DFT results

According to rev-vdW-DF2 with HSE06 band edges, Li at the Cd position (LiCd) in sphalerite-type CdTe (chemical potentials referenced to the elemental phases) (remark: not checked against measurements) has a formation energy with Fermi level in mid gap of -0.59 eV and a most stable charge with Fermi level in mid gap of -1 e.